r2SCAN meta-GGA run on O vacancy filled by one H in amorphous SnO2, defect charge 0, H bridging two Sn at 1.78 and 2.04 Å, H to nearest O 2.35 Å (remark: a learned potential made the glass) finished: Bader atomic charge of H = -0.40 e
r2SCAN meta-GGA run on C (Fd-3m), cleavage fracture along a (111) sheet of H_i defects, 9.12 H atoms/nm² (1 per 2 primitive surface cells), charge-neutral supercell, cleaved between atomic layers 1.54 Å apart, H on the relaxed cleavage surface finished: q_Bader(H) = 0.02 e, shortest H-C interatomic distance = 1.097 angstrom, z(H) − z(topmost host atom) = 1.10 angstrom, local magnetic moment on H = 0.00 Bohr magnetons